First-principles data

With ωB97M-V/SMD//B3LYP-D4, we obtain for TS2 (Ge(SiH$_{3}$)(OH)$_{2}$-SiH$_{3}$ + HF, Ge–Si cleavage, SiGe cluster model, aq.) (4 further explicit waters, etchant at 1 mol/L, direct path with no adduct; at this point: 2 H transfers) an intrinsic atomic orbital (IAO) charge on the Ge center of 1.38 e and a partial charge on the leaving silicon from intrinsic atomic orbital analysis of -0.05 e.
Calculations on the second intermediate of Ge-Si bond cleavage by F⁻ in water, computed on the Ge(SiH$_{3}$)(OH)F-SiH$_{3}$ cluster model of SiGe (3 further explicit waters, etchant at 1 mol/L, associative path; at this point: with the bond broken and a new group on the center) with ωB97M-V/SMD//B3LYP-D4 yield an intrinsic atomic orbital (IAO) charge on the Ge center of 1.39 e and a partial charge on the leaving silicon from intrinsic atomic orbital analysis of -0.28 e.